Computed values

* trigonal Pd3AuSn2 in P-3m1: AM05 volume 16.8 Å³ per atom
* rhombohedral GaAlB2N4 in R3m, external pressure of 10 GPa: MACE-MPA-0 (machine-learned potential) volume 8.1 Å³ per atom
* monoclinic Ta5Cr in C2/m: HSE06 hybrid DFT volume 17.1 Å³ per atom
* orthorhombic La2NiCu in Amm2: MACE-MPA-0 (machine-learned potential) volume 24.1 Å³ per atom
* orthorhombic In4AlPAs4 in Imm2: DFT (PBEsol) volume 26.4 Å³ per atom
* L12 Ni3Ge: PET-OMat-S (machine-learned potential) volume 11.4 Å³ per atom
* CaGe2P2 in C2/m: rVV10 volume 21.9 Å³ per atom
* MnTiNbAu in Cmm2: r2SCAN meta-GGA volume 16.5 Å³ per atom
* LaTiAu2Ga in I-4m2: DFT (PBEsol) volume 20.7 Å³ per atom
* Lu2HfC2 in Immm: PET-MAD-S 1.6 (machine-learned potential) volume 16.6 Å³ per atom
* TaW2MoSi8 in Cmmm: HSE06 hybrid DFT volume 13.6 Å³ per atom
* tetragonal Hf4PtPd in P4/mmm: DFT (PBEsol) volume 18.8 Å³ per atom
* orthorhombic InBNP in Pmc21: DFT (PBEsol) volume 13.6 Å³ per atom
* trigonal TiSTe in P-3m1, biaxial ε_∥ = -4.5%, (0001) plane: DFT-LDA volume 19.6 Å³ per atom
* orthorhombic TiNi2 in Cmcm, uniaxial [010] strain of +2%: r2SCAN meta-GGA volume 12.2 Å³ per atom
* tetragonal Ti2Si in P4/nmm: r2SCAN meta-GGA volume 15.7 Å³ per atom